Computed values

## V3W2Al (space group P4/mmm), (110) surface, 8.8 Å film
GGA-PBEsol results
work function: 4.92 eV

## CrB-type AlZr, hafnium substituting for zirconium (HfZr), substituted fraction x = 1/12
HSE06 results
density of states within about 0.4 eV of the Fermi level: 0.522 states/eV per atom

## CuInMgPt (space group F-43m, No. 216), palladium substituting for copper (PdCu), substituted fraction x = 1/8
WC results
remark: doubtful: it includes the strain energy of another functional's geometry
substitution energy: -1.05 eV

## BaBi5 (space group Immm, No. 71)
WC results
calculated band gap: 0.00 eV

## C4Hf4Zr (space group I4/m, No. 87), nitrogen substituting for carbon (NC), substituted fraction x = 1/16
HSE06 results
remark: doubtful: it includes the strain energy of another functional's geometry
substitution energy: -1.76 eV

## alpha-O3W (space group P4/ncc, No. 130), iron substituting for tungsten (FeW), substituted fraction x = 1/8
DD-RSH-CAM results
calculated gap between filled and empty levels: 0.912 eV
net spin moment of the cell: 8 μB
largest spin moment on one atom: 4.006 μB

## MgTi2Pd9 (space group P4/mmm)
rev-vdW-DF2 results
density of states within about 0.4 eV of the Fermi level: 0.627 states/eV per atom

## PdZn2Zr2 (space group P4/mbm, No. 127)
GGA-PBEsol results
lattice constant a: 6.680 Å
lattice constant c: 3.867 Å
density: 8.077 g/cm³
mean distance to the nearest neighbour: 2.584 Å
shortest distance between two atoms: 2.457 Å

## SnTe8Ti4 (space group F-43m, No. 216)
SevenNet-l3i5 (machine-learned potential) results
volume: 29.4 Å³/atom

## Co7Cu (space group R-3m, No. 166)
r2SCAN+rVV10 results
density of states within about 0.4 eV of the Fermi level: 0.727 states/eV per atom
spin polarisation near the Fermi level: -64.50 %
largest spin moment on one atom: 1.933 μB

## SnGe2As4 (space group P-42m), Ga substituting for Sn, 1 in 4
r²SCAN results
calculated widest gap near the Fermi level: 0.259 eV
calculated gap between filled and empty levels: 0.000 eV

## K2PdS2 (space group Immm, No. 71), (100) surface, 10.8-Å-thick slab
optB88-vdW results
electron affinity: 2.84 eV

## Al3Pt4Zn (space group I4/mmm, No. 139), (100) surface, 10.0-Å-thick slab
sX-LDA results
calculated band gap: 0.00 eV

## Au9PdPt2 (space group P4/mmm, No. 123)
GGA-PBEsol results
density of states within about 0.4 eV of the Fermi level: 0.446 states/eV per atom

## FeLa2O6Sn (space group R-3, No. 148), (11-20) surface, 5.8-Å-thick slab
GGA-PBEsol results
remark: not the ground state
largest spin moment on one atom: 3.301 μB

## Nb2Pt5Rh5 (space group C2/m, No. 12), (100) surface, 5.2-Å-thick slab
HISS results
calculated band gap: 0.00 eV

## BaZn3Ga (space group I4mm)
GGA-PBEsol results
volume: 21.1 Å³/atom

## AlCu6Zn5 (space group Cmmm, No. 65), (010) surface, 6.3-Å-thick slab
SOGGA results
work function: 4.69 eV

## EuI2 (space group P21/c), (010) surface, 8.1 Å film
GGA-PBEsol results
largest spin moment on one atom: 6.937 μB

## Ba2SeTe (space group P4/mmm), (110) surface, 16.9 Å film
HSE06 results
ionization energy: 4.84 eV

## Ag3Au4In2, (001) thin film, thickness: approx. 8 Å, indexing: ordered cell, substitution: Ni for outermost Ag
r²SCAN results
work function: 4.35 eV

## Fe7Mn4RhSi4 (space group P-43m, No. 215)
GGA-PBEsol results
remark: doubtful: the cell and its end members may not have kept one structure
energy of mixing from MnFe2Si and MnRh2Si in the Fm-3m structure: 17.66 meV/atom

## SrMgZnCuSi2 (space group C2/m)
AM05 results
remark: doubtful: it includes the strain energy of another functional's geometry
energy of formation: -0.27 eV/atom

## AlMn (space group Pm-3m, No. 221), (110) surface, 18.5-Å-thick slab
optB86b-vdW results
remark: doubtful: it includes the strain energy of another functional's geometry
surface energy: 2.05 J/m2